Calculated properties

Q: What does HSE06 on r2SCAN geometries give for the O atom (of those within 4 Å) whose 1s level changes most at an O vacancy (charge 0) in gallium zinc oxide (amorphous, 2 Ga per 1 Zn) (remark: such values missed their lab check; a learned potential made the glass; some sites include a lasting rearrangement of the glass)?
A: The size of the quadrupole coupling C_Q of ¹⁷O (mean over the 3 sites where it's bonded to 1 Ga and 3 Zn) is 3.57 MHz.

Q: What does LAK on r2SCAN geometries give for a hydroxyl's O at interstitial H (charge +1) in amorphous In-Ga-Zn oxide (In:Ga:Zn = 3:1:1) (remark: such values missed their lab check; a learned potential made the glass; some sites aren't minima in HSE06; some sites include a lasting rearrangement of the glass)?
A: The size of the quadrupole coupling C_Q of ¹⁷O (mean over 32 sites) is 5.62 MHz, the size of the quadrupole coupling C_Q of ¹⁷O (lowest of 32 sites) is 3.65 MHz, the size of the quadrupole coupling C_Q of ¹⁷O (highest of 32 sites) is 7.31 MHz, the scatter (1σ) of the size of the quadrupole coupling C_Q of ¹⁷O (over 32 sites) is 0.96 MHz, the size of the quadrupole coupling C_Q of ¹⁷O (mean over the 5 sites where it's bonded to 2 In and 1 Zn) is 6.00 MHz and the size of the quadrupole coupling C_Q of ¹⁷O (mean over the 13 sites where it's bonded to 3 In) is 5.54 MHz.

Q: What does r²SCAN give for the O atom (of those within 4 Å) whose 1s level changes most at an O vacancy holding one H (charge +1) in indium gallium oxide (amorphous, 1 In per 2 Ga) (remark: such values missed their lab check; a learned potential made the glass; some sites aren't minima in HSE06; some sites include a lasting rearrangement of the glass)?
A: The size of the quadrupole coupling C_Q of ¹⁷O (mean over the 3 sites where it's bonded to 2 In and 2 Ga) is 2.38 MHz and the size of the quadrupole coupling C_Q of ¹⁷O (mean over the 11 sites where it's bonded to 1 In and 2 Ga) is 5.13 MHz.

Task: estimate the r²SCAN result for a hydroxyl's O at an O vacancy holding two H (charge +2) in indium zinc oxide (amorphous, 1 In per 3 Zn) (remark: such values missed their lab check; a learned potential made the glass).
Answer: size of the quadrupole coupling C_Q of ¹⁷O (mean over 7 sites) 5.42 MHz, size of the quadrupole coupling C_Q of ¹⁷O (lowest of 7 sites) 4.10 MHz, size of the quadrupole coupling C_Q of ¹⁷O (highest of 7 sites) 6.38 MHz and scatter (1σ) of the size of the quadrupole coupling C_Q of ¹⁷O (over 7 sites) 0.86 MHz

Q: What does r²SCAN give for the O atom (of those within 4 Å) whose 1s level changes most at an O vacancy holding one H (charge -1; with two electrons trapped on metals) in amorphous In-Ga-Zn oxide (In:Ga:Zn = 3:1:2) (remark: such values missed their lab check; a learned potential made the glass; most sites may ionize in a larger cell; some sites aren't minima in HSE06; some sites include a lasting rearrangement of the glass; most sites are probably less stable than at charge +1)?
A: The size of the quadrupole coupling C_Q of ¹⁷O (mean over 22 sites) is 3.50 MHz, the size of the quadrupole coupling C_Q of ¹⁷O (lowest of 22 sites) is 1.42 MHz, the size of the quadrupole coupling C_Q of ¹⁷O (highest of 22 sites) is 5.46 MHz, the scatter (1σ) of the size of the quadrupole coupling C_Q of ¹⁷O (over 22 sites) is 1.27 MHz, the size of the quadrupole coupling C_Q of ¹⁷O (mean over the 4 sites where it's bonded to 2 In and 1 Ga) is 4.41 MHz and the size of the quadrupole coupling C_Q of ¹⁷O (mean over the 3 sites where it's bonded to 2 In, 1 Ga and 1 Zn) is 2.02 MHz.

Q: What does r²SCAN give for the O atom (of those within 4 Å) whose 1s level changes most at an O vacancy (charge 0) in indium zinc oxide (amorphous, 2 In per 1 Zn) (remark: such values missed their lab check; a learned potential made the glass; some sites may ionize in a larger cell; some sites aren't minima in HSE06; some sites include a lasting rearrangement of the glass)?
A: The size of the quadrupole coupling C_Q of ¹⁷O (mean over 23 sites) is 3.36 MHz, the size of the quadrupole coupling C_Q of ¹⁷O (lowest of 23 sites) is 1.12 MHz, the size of the quadrupole coupling C_Q of ¹⁷O (highest of 23 sites) is 5.68 MHz, the scatter (1σ) of the size of the quadrupole coupling C_Q of ¹⁷O (over 23 sites) is 1.51 MHz, the size of the quadrupole coupling C_Q of ¹⁷O (mean over the 7 sites where it's bonded to 3 In) is 5.09 MHz and the size of the quadrupole coupling C_Q of ¹⁷O (mean over the 6 sites where it's bonded to 3 In and 1 Zn) is 2.38 MHz.

Q: What does LAK on r2SCAN geometries give for the O atom (of those within 4 Å) whose 1s level changes most at interstitial H (charge -1) in amorphous In-Ga-Zn oxide (In:Ga:Zn = 2:1:1) (remark: such values missed their lab check; a learned potential made the glass; some sites aren't minima in HSE06; some sites include a lasting rearrangement of the glass; most sites probably have a lower form)?
A: The size of the quadrupole coupling C_Q of ¹⁷O (mean over 32 sites) is 3.47 MHz, the size of the quadrupole coupling C_Q of ¹⁷O (lowest of 32 sites) is 1.31 MHz, the size of the quadrupole coupling C_Q of ¹⁷O (highest of 32 sites) is 5.21 MHz, the scatter (1σ) of the size of the quadrupole coupling C_Q of ¹⁷O (over 32 sites) is 1.14 MHz and the size of the quadrupole coupling C_Q of ¹⁷O (mean over the 6 sites where it's bonded to 2 In and 1 Zn) is 3.91 MHz.